Computed values

Compound, Space group, System, Functional, Remark, Calculated energy band gap [eV], experimental value
SrCu2SiS4, I-42m, +1.2% biaxial strain in the (001) plane, PBEsol+D3(BJ)+U, -, 1.50, unstrained SrCu2SiS4 (trigonal): band gap 3.4 eV
YCu₄Zn₂, "I4/mmm, #139", "(001)-plane biaxial strain: +2.25%, cell clamped out of plane", HSE06, -, 0.00, -
ScAg₄Al, "F4̄3m, #216", -, LDA, -, 0.00, -
Zr2N2Te, P63/mmc, at 5 GPa, PBEsol, -, 0.00, -
MgAl₂GeN₄, "I4̄2m, #121", -, B3LYP, -, 5.23, -
cubic ZrO₂, -, -, HSE06, -, 4.98, "band gap 5.8 eV (cubic fluorite, indirect)"
Cu₅InP, "P4/mmm, #123", -, r²SCAN+rVV10, -, 0.00, -
RbKAuAs, P21/m, -1.5% biaxial strain in the (010) plane, SG4, -, 0.90, -
TiAu₅, "Cmmm, #65", -, LDA, -, 0.00, -
NbTiMo₂, "Imm2, #44", -, PBEsol, -, 0.00, -
KLu₂NbO₆, "C2/m, #12", -, LDA, -, 3.29, -
K₂TaNbO₆, "Imm2, #44", biaxially strained by +1% in the (010) plane, DD-r²SCANH+SOC, -, 4.31, unstrained KTa0.5Nb0.5O3 (alloy): band gap 3.6 eV
Mg₂AuNi, "P4/mmm, #123", -, HISS, -, 0.00, -
CaAs₂, "P2₁/m, #11", -, HSEsol, "doubtful: the k-points may have missed a band edge, or a crossing of bands", 0.17, -
SrPt₃Si₂, "P6/mmm, #191", -, TM, -, 0.00, -
SrGeSb2O8, C2/m, -, HSE06, -, 3.57, -